Simulation summary

## Ti3AlC (Pm-3m)
DFT (PBEsol) results
energy of formation: -0.64 eV/atom

## ZrS₂, nanosheet, parallel bilayer, S-on-S stacking
DFT-LDA results
electron affinity: 5.64 eV

## V₃Mn₃SnPb (P-6m2), periodic 1/1 multilayer
r2SCAN meta-GGA results
remark: doubtful
density of states within about 0.4 eV of the Fermi level: 0.843 states/eV per atom
spin polarisation near the Fermi level: 7.37 %
largest spin moment on one atom: 2.026 μB

## AlInGaSb3 (P-4m2), 1 + 1 superlattice
MACE-MPA-0 (machine-learned potential) results
volume: 31.8 Å³/atom

## Bi2Te3, sheet, two layers, parallel, Te over Te
PBE+D3(BJ) results
lattice constant a: 4.335 Å
mean distance to the nearest neighbour: 3.089 Å
height between the outermost atoms: 18.90 Å
spacing of the two layers' centres: 11.32 Å

## Sr₂Ca₂As₂O (Cmm2), periodic 2/2 multilayer
mBJ results
mean electron mass: 0.36 m_e

## Cd₂SeSO₈ (C2/m), periodic 2/2 multilayer
DFT (PBE) results
mean distance from S to its 4 nearest neighbours: 1.496 Å
mean distance from Se to its 4 nearest neighbours: 1.677 Å

## Fe₄MnPtPd₂ (Pmmm), periodic 1/1 multilayer
DFT (PBEsol) results
remark: doubtful
net moment: 1.73 μB/atom

## FePt₂Ni (Pmmm)
EAM (force field) results
bulk modulus: 212 GPa

## half-Heusler DyPtBi
DFT (PBE) results
energy of formation: -0.94 eV/atom

## cubic perovskite LaScO₃
r2SCAN meta-GGA results
density: 5.803 g/cm³
mean distance to the nearest neighbour: 2.192 Å
lattice constant a: 4.048 Å
mean distance from Sc to its 6 nearest neighbours: 2.024 Å
lab value: LaScO3 (perovskite, Pnma): density = 5.786 g/cm³ (from unit-cell volume)

## MoTe₂, nanosheet, double layer, interlayer rotation 180°, Te–Te eclipsed across the interface
DFT-LDA results
electron affinity: 3.97 eV

## AsSbSe₂Te, nanosheet, bilayer, parallel stacking, Se over As
PBE+D3(BJ) results
lattice constant a: 3.959 Å
mean distance to the nearest neighbour: 2.772 Å
height between the outermost atoms: 16.73 Å
spacing of the two layers' centres: 9.768 Å

## PtClBr, sheet
PBE+D3(BJ) results
calculated band gap: 0.00 eV

## PtNiSiGe (Pm), periodic 1/1 multilayer
DFT (PBEsol) results
density of states within about 0.4 eV of the Fermi level: 0.289 states/eV per atom

## In₂Al₂PNSb₂ (P3m1), periodic 1/1 multilayer
MACE-MPA-0 (machine-learned potential) results
shear modulus (Hill average): 21.22 GPa
Young's modulus (Hill average): 56.91 GPa
elastic constant C11: 86.16 GPa
elastic constant C12: 48.33 GPa
elastic constant C13: 39.71 GPa
elastic constant C33: 111.0 GPa